[r2SCAN meta-GGA] IrPb in P63/mmc, No. 194: formation enthalpy = 0.19 eV atom⁻¹
[r2SCAN meta-GGA] Li2NpN2 in P-3m1, No. 164: formation enthalpy = -1.10 eV atom⁻¹
[r2SCAN meta-GGA] RhSbO4 in Cmmm, No. 65, nonmagnetic calculation: formation enthalpy = -1.27 eV atom⁻¹
[r2SCAN meta-GGA] AgP4Br in P-1: formation enthalpy = -0.15 eV atom⁻¹
[r²SCAN+rVV10] ZrOSe in R-3m, No. 166: formation enthalpy = -2.63 eV atom⁻¹
[DFT (PBE)] Ta3Co in I-42m, No. 121: formation enthalpy = -0.12 eV atom⁻¹
[r²SCAN+rVV10] Cs2CuSbSe4 in Fddd, No. 70: formation enthalpy = -0.76 eV atom⁻¹
[r²SCAN+rVV10] Na6FeCl8 in Fm-3m: formation enthalpy = -1.94 eV atom⁻¹
[r²SCAN+U] CaFe2SiO6 in C2, No. 5: formation enthalpy = -2.51 eV atom⁻¹
[r²SCAN+D3] CaF2·3H2O in P1: formation enthalpy = -1.82 eV atom⁻¹
[r2SCAN meta-GGA] titanium orthosilicate in I41/amd, No. 141: formation enthalpy = -3.05 eV atom⁻¹
[DFT (PBE)] Ir3In3Si4 in Im-3m: formation enthalpy = -0.39 eV atom⁻¹
[vdW-DF3-opt2] Tl2OCl3 in P-3m1: formation enthalpy = -0.71 eV atom⁻¹
[DFT (PBE)] EuMo2Si2B4 in Immm, No. 71: formation enthalpy = -0.27 eV atom⁻¹
[DFT (PBE)] HfNbTe in P4/nmm, No. 129: formation enthalpy = -0.46 eV atom⁻¹
[r²SCAN+U] Ni4Co2U2O11 in I4/mmm, No. 139: formation enthalpy = -2.06 eV atom⁻¹
[r2SCAN meta-GGA] Hf2Sn2Se5S in Pmn21, No. 31: formation enthalpy = -1.14 eV atom⁻¹
[DFT (PBE)] strontium hexafluorozirconate in Fm-3m, No. 225: formation enthalpy = -3.86 eV atom⁻¹
[DFT (PBE)] Sm2Pt2In in P4/mbm, No. 127: formation enthalpy = -1.03 eV atom⁻¹
[r²SCANh] caesium fluoride in P63/mmc, No. 194: formation enthalpy = -2.86 eV atom⁻¹ [experimental value: CsF (Fm-3m): formation enthalpy -554.7 kJ/mol, or -2.875 eV/atom (298 K)]
[optB86b-vdW] PdIn4Br4 in P-43m, No. 215: formation enthalpy = -0.48 eV atom⁻¹
[r2SCAN meta-GGA] La4O4(O2)F2 in Cmm2, No. 35: formation enthalpy = -3.55 eV atom⁻¹
[r2SCAN meta-GGA] Ba4Pa2O9 in C2, No. 5, nonmagnetic calculation: formation enthalpy = -3.47 eV atom⁻¹
[r2SCAN meta-GGA] NaAlTiO4 in P21/m, No. 11, nonmagnetic calculation: formation enthalpy = -3.00 eV atom⁻¹
[r²SCAN+U] Ag2CuMnO4 in P2/m: formation enthalpy = -1.02 eV atom⁻¹
[r2SCAN meta-GGA] Li3Cu2Ag4Al3 in I4/mmm, No. 139: formation enthalpy = -0.21 eV atom⁻¹
[r²SCAN+U] MnRhO3 in R-3: formation enthalpy = -1.46 eV atom⁻¹
[HSE06 hybrid DFT] BaLuCuSeS2 in Cmcm, No. 63: formation enthalpy = -1.84 eV atom⁻¹
[r2SCAN meta-GGA] Y2NbB4N in P63/mmc, No. 194: formation enthalpy = -0.99 eV atom⁻¹
[r2SCAN meta-GGA] D019 Co3Pt: formation enthalpy = -0.12 eV atom⁻¹
[r2SCAN meta-GGA] CrCoP in Pnma, No. 62: formation enthalpy = -0.56 eV atom⁻¹
[r2SCAN meta-GGA] Rb2PbTa2O7 in I4/mmm, No. 139: formation enthalpy = -2.59 eV atom⁻¹